DFT results

Calculations on Mg<sub>3</sub>(PO<sub>4</sub>)<sub>2</sub>·8H<sub>2</sub>O (No. 12) with r2SCAN+rVV10 shifted to the HSE06 gap yield a refractive index at 589 nm in a direction 15° from the a axis of 1.54, a n<sub>b</sub>(589 nm) of 1.56 and a refractive index n for 589 nm light polarised at 30° to the c axis of 1.57. Experiment gives it a refractive index of 1.543 (bobierrite, at 589 nm, greatest principal value).

Calculations on Cs2Co2PtSe4 (Fmmm) with r2SCAN+rVV10 shifted to the HSE06 gap yield a refractive index for 589 nm light polarised parallel to the a-axis of 3.23, a n<sub>b</sub>(589 nm) of 3.07 and a refractive index n<sub>c</sub> at 589 nm of 2.65.

Calculations on ThNiCsSe<sub>3</sub> (No. 2) with r2SCAN+rVV10 shifted to the HSE06 gap yield a refractive index at 589 nm in a direction 39° from the a axis of 1.92, a refractive index at 589 nm for light polarized at 33° to b of 2.29 and a refractive index at 589 nm in a direction 52° from the a axis of 2.70.

With r2SCAN shifted to the HSE06 gap, we obtain for HfBaNa<sub>2</sub>F<sub>8</sub> (No. 10) a refractive index n for 589 nm light polarised at 39° to the c axis of 1.44, a n<sub>b</sub>(589 nm) of 1.46 and a refractive index at 589 nm in a direction 39° from the a axis of 1.46.

With r2SCAN shifted to the HSE06 gap, we obtain for W<sub>2</sub>BiAgO<sub>8</sub> (No. 12) a n<sub>b</sub>(589 nm) of 2.29, a refractive index n for 589 nm light polarised at 25° to the c axis of 2.31 and a refractive index at 589 nm in a direction 13° from the a axis of 2.42.

Calculations on TlRb<sub>3</sub>O<sub>3</sub> (No. 12) with r2SCAN shifted to the HSE06 gap yield a refractive index at 589 nm in a direction 34° from the a axis of 1.83, a refractive index n for 589 nm light polarised at 44° to the c axis of 1.99 and a n<sub>b</sub>(589 nm) of 1.99.

With r2SCAN shifted to the HSE06 gap, we obtain for K<sub>2</sub>PtC<sub>4</sub>N<sub>4</sub>Br<sub>2</sub> (No. 14) a refractive index n for 589 nm light polarised at 3° to the c axis of 1.75, a refractive index (589 nm, nearly ⊥ bc plane) of 1.81 and a n<sub>b</sub>(589 nm) of 2.00.

With r2SCAN+rVV10 shifted to the HSE06 gap, we obtain for Bi<sub>4</sub>Pb<sub>7</sub>Se<sub>13</sub> (No. 12) a refractive index at 589 nm nearly normal to the ab plane of 4.85, a refractive index at 589 nm in a direction 4° from the a axis of 5.67 and a n<sub>b</sub>(589 nm) of 5.88.

Calculations on YSbO<sub>2</sub>S (No. 11) with r2SCAN shifted to the HSE06 gap yield a refractive index at 589 nm in a direction 38° from the a axis of 2.41, a n<sub>b</sub>(589 nm) of 2.49 and a refractive index n for 589 nm light polarised at 23° to the c axis of 2.63.

Calculations on Ag2As3 (C2/m) with r2SCAN shifted to the HSE06 gap yield a refractive index at 589 nm in a direction 17° from the a axis of 4.45, a n<sub>b</sub>(589 nm) of 4.57 and a refractive index n for 589 nm light polarised at 39° to the c axis of 4.90.

Calculations on Cs2CdI3Cl (Immm) with r2SCAN+rVV10 shifted to the HSE06 gap yield a refractive index for 589 nm light polarised parallel to the a-axis of 1.89, a n<sub>b</sub>(589 nm) of 1.99 and a refractive index n<sub>c</sub> at 589 nm of 2.00.

With r2SCAN shifted to the HSE06 gap, we obtain for AlO<sub>2</sub>H (No. 31) a refractive index for 589 nm light polarised parallel to the a-axis of 1.68, a n<sub>b</sub>(589 nm) of 1.73 and a refractive index n<sub>c</sub> at 589 nm of 1.70. As measured, AlO2H (boehmite, Cmcm) has a refractive index of 1.64 (at 589 nm, single listed index). As measured, AlO2H (phase not stated) has a refractive index of 1.65 (at 589 nm, mean index; made by steam hydration of Al2O3; neither diaspore nor boehmite).

Calculations on VRb<sub>2</sub>O<sub>3</sub> (No. 63) with r2SCAN+U shifted to the HSE06 gap yield a refractive index for 589 nm light polarised parallel to the a-axis of 1.79, a n<sub>b</sub>(589 nm) of 1.88 and a refractive index n<sub>c</sub> at 589 nm of 1.92.

With r2SCAN+rVV10 shifted to the HSE06 gap, we obtain for C<sub>8</sub>H<sub>20</sub>N<sub>6</sub>NiS<sub>2</sub> (No. 2) a refractive index at 589 nm in a direction 39° from the a axis of 1.61, a refractive index at 589 nm for light polarized at 40° to b of 1.83 and a refractive index at 589 nm in a direction 51° from the a axis of 1.90.

Calculations on In<sub>3</sub>Tl<sub>2</sub>Br<sub>5</sub> (No. 12) with r2SCAN+rVV10 shifted to the HSE06 gap yield a n<sub>b</sub>(589 nm) of 2.67, a refractive index n for 589 nm light polarised at 14° to the c axis of 2.68 and a refractive index at 589 nm in a direction 44° from the a axis of 2.68.

With r2SCAN shifted to the HSE06 gap, we obtain for 2H-TaLiS<sub>2</sub> an index of refraction at 589 nm for light polarized perpendicular to the c-axis of 4.67 and a refractive index n<sub>c</sub> at 589 nm of 2.98.

With r2SCAN shifted to the HSE06 gap, we obtain for Li2PuF6 (P-31m) an index of refraction at 589 nm for light polarized perpendicular to the c-axis of 1.54 and a refractive index n<sub>c</sub> at 589 nm of 1.58.

Calculations on PaBiS<sub>4</sub> (No. 12) with r2SCAN+rVV10 shifted to the HSE06 gap yield a refractive index at 589 nm normal to the bc plane of 2.55, a n<sub>b</sub>(589 nm) of 3.10 and a refractive index n<sub>c</sub> at 589 nm of 3.22.

Calculations on C<sub>14</sub>H<sub>8</sub>O<sub>4</sub> (No. 14) with r2SCAN+rVV10 shifted to the HSE06 gap yield a refractive index at 589 nm in a direction 43° from the a axis of 1.95, a n<sub>b</sub>(589 nm) of 2.08 and a refractive index n for 589 nm light polarised at 39° to the c axis of 2.61.

Calculations on MnLiRb<sub>2</sub>Br<sub>5</sub> (No. 36) with r2SCAN+U+rVV10 shifted to the HSE06 gap yield a refractive index for 589 nm light polarised parallel to the a-axis of 1.78, a n<sub>b</sub>(589 nm) of 1.78 and a refractive index n<sub>c</sub> at 589 nm of 1.76.

Calculations on V<sub>4</sub>O<sub>13</sub>P<sub>2</sub> (No. 1) with r2SCAN+U shifted to the HSE06 gap yield a refractive index n for 589 nm light polarised at 31° to the c axis of 2.22, a refractive index at 589 nm in a direction 43° from the a axis of 2.27 and a refractive index at 589 nm for light polarized at 45° to b of 2.38.

Calculations on PbGeP<sub>2</sub>O<sub>8</sub> (No. 15) with r2SCAN shifted to the HSE06 gap + SOC yield a refractive index n for 589 nm light polarised at 4° to the c axis of 1.80, a n<sub>b</sub>(589 nm) of 1.80 and a refractive index (589 nm, nearly ⊥ bc plane) of 1.83.

With r2SCAN shifted to the HSE06 gap, we obtain for TcMgCeN<sub>3</sub> (No. 11) a n<sub>b</sub>(589 nm) of 4.25, a refractive index (589 nm, nearly ⊥ bc plane) of 3.22 and a refractive index n for 589 nm light polarised at 8° to the c axis of 4.31.

With r2SCAN+rVV10 shifted to the HSE06 gap, we obtain for SnBi<sub>2</sub>K<sub>2</sub>Se<sub>6</sub> (No. 162) an index of refraction at 589 nm for light polarized perpendicular to the c-axis of 3.65 and a refractive index n<sub>c</sub> at 589 nm of 2.92.